formula & symmetry & theory & n(Co 3d) per atom summed over filled states & occupied Co 3d band center relative to the valence band maximum [eV] & n(Cr 3d) per atom summed over filled states & occupied Cr 3d band center relative to the valence band maximum [eV] & n(S 3p) per atom summed over filled states & occupied S 3p band center relative to the valence band maximum [eV] \\
\hline
orthorhombic Co$_2$CrS$_4$ & No. 74 & r²SCAN & 7.5 & -2.35 & 4.7 & -2.47 & 4.7 & -3.82 \\